{"compound": "Al₂PuCmO₆", "space_group": "Cm, #8", "method": "r2SCAN meta-GGA", "magnetic moment at the Pu site [μ_B]": -4.46, "Cm magnetic moment [μ_B]": 6.45}
{"compound": "CeMoO₄Cl", "space_group": "P2₁/c, #14", "method": "r2SCAN+U", "magnetic moment at the Ce site [μ_B]": 0.95}
{"compound": "NaTlPuF₆", "space_group": "P3̄1c, #163", "method": "r2SCAN+U", "magnetic moment at the Pu site [μ_B]": 3.51}
{"compound": "EuHAt", "space_group": "P4/nmm, #129", "method": "r2SCAN+rVV10", "magnetic moment at the Eu site [μ_B]": 6.71, "magnetic moment at the At site [μ_B]": -0.04}